- Cu$_2$Sn in P4/nmm: HSE06 (remark: doubtful) mean density of states in a window of roughly ±0.4 eV centred on E$_F$ 0.265 states/eV per atom